At the r²SCAN with HSE06 band edges level, F_i in F6SnSr [Fm-3m] (in the growth that favours it most) shows a formation energy at the VBM for charge state +1 of 0.53 eV.